Computed values

With r2SCAN, we obtain for Sr2Pd3In6 in P-62m a reflectance (450 nm) of 54 %, a reflectance (550 nm) of 71 %, a reflectance (633 nm) of 71 % and a reflectance (650 nm) of 72 %. With r2SCAN, we obtain for trigonal TaNbRu in P3m1, no. 156 a states at the Fermi level per eV per atom of its element (Ta 5d) of 0.25, a states at the Fermi level per eV per atom of its element (Nb 4d) of 0.40 and a states at the Fermi level per eV per atom of its element (Ru 4d) of 0.24.